Simulation summary

At the r2SCAN+rVV10 level, the reaction Y-O + NH3 → Y-NH2 + H-O of one molecule with one Y-O bond in Y2O3 (amorphous) (at one 2.21 Å bond picked as typical, with the attacked Y bonded to 6 O, and the leaving O to 4 Y at angles of 94°, 106° and 132° to the bond, at the transition state) (remark: a learned potential made the glass; other bonds change too; the highest of 2 saddles; the attacked bond doesn't fully break) shows an atoms-in-molecules (AIM) charge on the Y undergoing attack of 2.16 e, a net atomic charge of the leaving O from Bader analysis of -1.38 e, a partial charge (Bader) on the molecule's N of -1.51 e and an atoms-in-molecules (AIM) net charge of the transferred hydrogen of 0.57 e.